Calculated properties

[RPBE ΔSCF on r2SCAN+rVV10 geometries] structurally distorted (100)-oriented cubic TaN with a bare surface, surface Ta atom (bonded to 5 N, and to 2 N of the adsorbate; 0.5 Å below the adsorbate-free surface's top heavy atom) beside intact adsorbed N2, adsorption density 0.65 nm⁻² (remark: its lab check passed, but had no case like this; the thin slab distorts; the surface is metastable, as it has a lower form; the slab is probably too thin, so it may be 0.4 eV off): ΔBE(Ta 4f7/2) vs. the substrate peak = -0.07 eV